Simulation summary

Au at the Σ17 (530)[001] symmetric tilt boundary in bcc Mo, solute at its minimum-energy site, area per solute 0.87 nm² by DFT (r2SCAN) -> d_min(Au-Mo) at the Au solute 2.57 Å, Bader charge of the gold solute -1.23 e, Voronoi volume of the Au solute 16.8 Å3
Ti migration along the Σ5 (310)[001] symmetric tilt grain boundary in fcc Ir by DFT (r2SCAN) (remark: this method missed its lab check; may depend on the cell's width) -> E_m^[13̄0] (Ti interstitial/interstitialcy) 1.03 eV
Si-rich a-SiN:H with 13 at.% H (Si₅₂N₅₆H₁₆ model), reaction Si-H + HCl → Si-Cl + H2 of one molecule with one Si-H bond, at one 1.49 Å bond picked as typical, with the attacked Si bonded to 1 H, 1 N and 2 Si, and the leaving H to 1 Si, with the molecule beside it, before it reacts by r2SCAN+rVV10 (remark: the glass is a bond-switching model) -> r(Si_attacked–H_leaving) 1.48 Å, distance between the attacked Si and the Cl of the molecule 3.90 Å, separation of the migrating hydrogen from the molecule-derived chlorine 1.31 Å, leaving-H to transferred-H distance 2.97 Å
monoclinic HfO2 (space group P21/c), Mg on Hf's site next to Ti on Hf's site, in its lowest form at each charge by DFT (r2SCAN) (remark: the pair may not be bound; the supercell may bias an open shell's anisotropy; not checked against measurements) -> linear strain dependence of the formation energy under in-plane biaxial tension on (001), defect charge -3, Fermi level pinned at the valence band edge -48 meV/%, strain coefficient of the formation energy for uniaxial stress along [100], tension positive, charge state q = -3, E_F = VBM -127 meV/%